## V3Mn4Ga (R-3m), constrained to the V3Mn4Si lattice
r2SCAN meta-GGA results
remark: doubtful
calculated band gap: 0.00 eV

## C14H8S2 (P21/c), at a pressure of 4 GPa
HSE06+D3 results
calculated band gap: 2.95 eV

## Pd3TaTeSe7 (Pm), uniaxially strained by -1.2% along [001]
HSE06+D3(BJ) results
calculated band gap: 0.00 eV

## chalcopyrite magnesium germanium phosphide, under biaxial strain of +1% in the (001) plane
HSE06 hybrid DFT results
calculated band gap: 2.03 eV
experiment: unstrained MgGeP2 (sphalerite, F-43m): band gap 2.0 eV

## Ba3W2O9 (R-3m)
mBJ results
calculated band gap: 3.76 eV

## Mg3CdBeSeTe4 (Cm)
evGW0@r²SCAN results
calculated band gap: 2.82 eV

## CS2 (Pnma), at 1.5 GPa
r²SCAN+D3(BJ) results
calculated band gap: 2.68 eV

## La4NiO8 (Cmmm), uniaxially strained by +1% along [001]
HSEsol results
calculated band gap: 2.01 eV

## Hf2WSi2Ge (Cmmm)
r2SCAN meta-GGA results
calculated band gap: 0.00 eV

## AuRhO2 (P63/mmc)
r²SCANh results
calculated band gap: 1.45 eV

## Na2UF8 (I4/mmm), under biaxial strain of +3.6% in the (001) plane, other dimensions fixed
HSE06 hybrid DFT results
calculated band gap: 4.88 eV

## ordered In0.6Al0.4P0.2Sb0.8 (C2), under biaxial strain of -3% in the (001) plane
WC results
calculated band gap: 0.63 eV

## Au4Ga3Sb3 (P3m1)
HISS results
calculated band gap: 0.00 eV

## Mo2Co3Al (P63/mmc)
vdW-DF3-opt2 results
calculated band gap: 0.00 eV

## ordered Sn0.2Ge0.8Te (Cm), uniaxially strained by -2% along [100]
PBE0@PBE results
calculated band gap: 1.06 eV

## ordered BaAu2SnSe0.5S2.5Te (P1)
WC results
calculated band gap: 0.76 eV